Computed values

Formula; Space group; Theory; Interband ε2 at 3 eV; Interband ε2 at 5 eV
Sc8Ge3SbTe4; R-3m; DFT-r2SCAN; 12; 7.5